[r²SCAN] O_i near the a-HfO2/a-InGaZnO4 interface, 3.8 Å into amorphous HfO2 from interface 1, bonded to 3 Hf at charge +2 and to 1 Ga + 2 Hf + 1 In at charge -2 (remark: one site in one model; a metastable level in HSE06; the defect moves or rebonds away from this site; its depth differs with its charge; the same calculation in HSE06 missed its lab check): transition level above valence band of amorphous InGaZnO4 (-1/-2) = 0.35 eV
[HSE06] O_i near the a-Al2O3/a-InGaZnO4 interface, depth of 4.4 Å in amorphous InGaZnO4 from interface 1, 2 O neighbor(s) in charge state +2, 2 Ga and 1 Zn neighbor(s) in charge state -2 (remark: one site in one model; the glass itself may hold the carrier; includes a wider rearrangement of the stack; the defect moves or rebonds away from this site; not converged with the cell's size; this method missed its lab check): transition level above valence band of amorphous InGaZnO4 (0/-2) = 1.72 eV, transition level below conduction band of amorphous InGaZnO4 (0/-2) = 0.90 eV, transition level above valence band of amorphous Al2O3 (0/-2) = 1.31 eV, transition level below conduction band of amorphous Al2O3 (0/-2) = 4.13 eV
[HSE06] C_O+H near the a-SiO2/a-InGaZnO4 interface (model 2), a-InGaZnO4 side of interface 1, d = 6.6 Å (remark: one site in one model; one charge is only metastable; the defect moves or rebonds away from this site; a nearby site is lower; a lower state of another sort isn't counted; includes a wider rearrangement of the stack; an unsure charge correction; its depth differs with its charge; this method missed its lab check): transition level above valence band of amorphous InGaZnO4 (+4/+3) = 6.33 eV